r2SCAN run on tetragonal Mg₆VFeO₈ (magnesium vanadium iron oxide) in P4/mmm, neutral vanadium-on-Mg antisite defect (site 1 of 3), 32-atom host supercell finished: mean outward relaxation of the nearest neighbours around the defect = 0.045 angstrom, largest displacement of a host atom = 0.049 angstrom
AM05 run on orthorhombic HfCoSi₂ (hafnium cobalt silicide) in Cmcm finished: DOS near E_F (about ±0.2 eV) = 0.398 states/eV per atom